formula & symmetry & system & method & surface energy [J/m²] \\
\hline
HfAu$_{2}$Al & P6$_{3}$/mmc & (10$\bar{1}$0)-oriented surface, 3.8 Å thick film & DFT (r2SCAN) & 1.81 \\